DFT results

PBE0-D3(BJ)/SMD//B3LYP-D4 with no outer waters predicts that the aqueous conversion of [Co(H3SiO4)(OH)(H2O)4] (octahedral, quartet, ligand bound by 1 O, protonated at O ×3) to [Co(H3SiO4)(OH)(H2O)2] (tetrahedral, quartet, ligand bound by 1 O, protonated at O ×3) (balanced by liquid water; ligand, in any protonation state: silicate) (remark: not checked against measurements) has a standard Gibbs energy change at 25 °C of -6.0 kJ/mol.
DFT (PBEsol) predicts that Au migration by the interstitial mechanism in α-quartz SiO2 (P3221) (path: the lowest for long-range travel along one line, charge +1) (remark: a rival form or path lies close; not checked against measurements) has a lowest principal value of the elastic dipole difference, saddle point minus orientation-averaged ground state (positive = expansive) of -2.4 eV, a ΔP_2 (ΔP_1 ≤ ΔP_2 ≤ ΔP_3), principal values of the saddle-point elastic dipole minus the orientation-averaged ground-state dipole, positive = expansive of 1.1 eV and a ΔP_max, largest principal elastic dipole of the transition state after subtracting the orientation-averaged ground-state dipole (positive for dilatation of the crystal) of 4.7 eV.
r²SCAN with semicore states gives an O atom (bonded to 1 Ga and 2 Zn at 1.80 to 1.89 Å) in a-In–Ga–Zn–O with cation ratio In:Ga:Zn = 1:3:6 (melt-quench model no. 2, without defects) (remark: such values missed their lab check; a learned potential made the glass) a nuclear quadrupole coupling constant C_Q of ¹⁷O of 3.11 MHz.
r2SCAN meta-GGA gives an In atom (bonded to 6 O; 3.61 Å from the defect) at interstitial H (charge -1; as H on metal; nearest metals In at 1.8 Å, In at 2.0 Å, Zn at 3.0 Å, Zn at 3.0 Å and Zn at 3.2 Å) in amorphous In-Ga-Zn oxide (In:Ga:Zn = 1:1:4) (remark: not checked against measurements; a learned potential made the glass; usually not the lowest form at this charge; includes a lasting rearrangement of the glass; without the cell's charged background, about 0.2 eV higher per unit of positive charge; with the core hole its sign may differ) an initial-state ΔBE(In 1s) vs. the In mean in the defect-free film of -0.49 eV and a defect-induced initial-state shift in the In 1s binding energy of the same atom of -0.11 eV.
ωB97M(2)//PBE0-D3(BJ) gives the gas-phase reaction GeH3Me → GeH2 + CH4 (remark: the same calculation in ωB97M-V missed its lab check) a ΔH‡_298K for a single step of 260.8 kJ/mol.
ωB97M-V//ωB97X-D3(BJ) predicts that the gas-phase dissociation Te(NHMe)2⁺ → Te(NHMe) + NHMe⁺ (rearranged) (remark: not checked against measurements) has an energy of dissociation at 0 K of 0.52 eV.
transition-state theory on PBE0-D3(BJ) gives the gas-phase reaction Hf(NEtMe)(OMe)3 → HfH(OMe)3 + MeN=CHMe (remark: not checked against measurements; the saddle lies below the separated products) a decadic logarithm of k∞ in s⁻¹ at a temperature of 200 °C of -6.5, a decadic logarithm of k∞ in s⁻¹ at a temperature of 300 °C of -3.2 and a decadic logarithm of k∞ in s⁻¹ at a temperature of 400 °C of -0.8.
optB86b-vdW on r²SCAN geometries predicts that ruthenium diffusing by the vacancy mechanism in Nb4N3 (I4/mmm) (on the Nb sublattice, in a pair with one Nb vacancy) (remark: not checked against measurements) has a solute–vacancy binding energy (positive = attractive) of 0.10 eV.
ωB97M(2) with measured sublimation enthalpies and rev-vdW-DF2's formation energy of the solid gives the reaction Co(acac)2(g) + 2 SiH3N(CH3)2(g) → CoSi2(s) + 4 C2H2(g) + 2 HCN(g) + 4 CO(g) + 11 H2(g) (acac: acetylacetonate) (remark: the same calculation in ωB97M-V missed its lab check) a ΔH_r at 298 K of 15.39 eV.
a collision-limit estimate on r²SCAN-D4//PBE0-D3(BJ) gives the gas-phase reaction InMe2(NiPr2) → InMe2 + NiPr2 (remark: not checked against measurements) a log10(k∞,max/s⁻¹) at 200 °C of -5.4, a log10(k∞,max/s⁻¹) at 300 °C of -1.0 and a log10(k∞,max/s⁻¹) at 400 °C of 2.2.
r²SCAN+rVV10//rev-vdW-DF2 predicts that an adsorbed layer of (CH3)3CN on Al-terminated Al3Ta(110) (surface cell area 1.86 nm²) (remark: not checked against measurements; the surface itself rearranges; at best metastable in rev-vdW-DF2; may be far too high, as forms that rebuild the surface were set aside) has an E_f/adsorbate (mean) at 5.4 per nm², gas references CH4, NH3 and H2 of 4.36 eV.
r²SCAN+rVV10 gives a surface Ir atom (bonded to 9 Ir, and to N of the adsorbate; 0.2 Å above the adsorbate-free surface's top heavy atom; one of 2 alike) beside intact adsorbed Hf(NMe2)4 on bare Ir(111) surface (coverage = 0.98/nm2) a min. Ir-Ir bond distance of 2.73 Å, a longest Ir-Ir bond distance of 2.79 Å and a d(Ir–N_ads) of 2.12 Å.
vdW-DF2 predicts that O3/Cu(111), clean surface (intact molecule, surface coverage 1.14 nm^-2) (remark: at best metastable, as a reacted form is lower in r2SCAN+rVV10) has a shortest bond length between an O atom of the adsorbate and an Cu atom of the surface of 1.99 Å.
rev-vdW-DF2 on r²SCAN+rVV10 geometries predicts that one HF molecule on free-standing monolayer 1H-WSe2 with two Se vacancies, one in each face and as close as they can be (remark: r2SCAN+rVV10 missed its lab check on the few such cases measured; one such state, which may not be the lowest) has an energy relative to the free gas (dissociated and chemisorbed) of -0.60 eV.
HSE06 (partly with r²SCAN force constants) + T-matrix and Boltzmann transport predicts that Sb on Al's site in wurtzite AlN (P63mc) (charge +2, no free-carrier scattering, averaged over directions) (remark: the same calculation in r2SCAN missed its lab check on dopants that give free carriers; the defect's scattering is probably a little low) has a defect density required to reduce the lattice thermal conductivity by 10% at 300 K of 2.7e+18 per cm³ and a defect density required to reduce the lattice thermal conductivity by 50% at 300 K of 4.9e+19 per cm³.
HSE06 on r²SCAN geometries gives an O atom (neighbours Ga at 1.83 Å (which has 5 O), In at 2.08 Å (5 O), In at 2.35 Å (5 O); 3.04 Å from the defect) at an O vacancy (charge +1; the missing O was bonded to 1 In and 2 Ga; nearest metals In at 1.7 Å, Ga at 2.0 Å, Ga at 2.0 Å, Ga at 3.6 Å and Ga at 3.8 Å) in amorphous In-Ga-Zn oxide (In:Ga:Zn = 1:2:1) (remark: not checked against measurements; a learned potential made the glass; this form is never the stable one in HSE06) an A_iso(¹⁷O) of -64.2 MHz, a ¹⁷O hyperfine coupling A_xx (smallest-magnitude principal value) of -56.6 MHz, a principal ¹⁷O HFCC (middle in magnitude) of -56.8 MHz and a principal ¹⁷O hyperfine coupling constant of largest magnitude of -79.1 MHz.